Simulation summary

At the r2SCAN meta-GGA level, tantalum-site niobium in ferroelectric lithium metatantalate (R3c) shows a distance between Nb and its nearest neighbor O in the +3 charge state of 1.83 Å, a Nb displacement from the ideal lattice site, charge state +3 of 0.40 Å, a distance between Nb and its nearest neighbor O in the -1 charge state of 1.92 Å and a Nb displacement from the ideal lattice site, charge state -1 of 0.05 Å.